DFT results

[r²SCAN] Y3Zr3TaN8 in R-3m, no. 166: colour CIELAB (L*) = 41, colour CIELAB (a*) = -2, colour CIELAB (b*) = -23, colour CIELAB (C*) = 23
[r²SCAN+U] CsFePO4·6H2O in Imm2, no. 44: mean electron mass = 0.51 m_e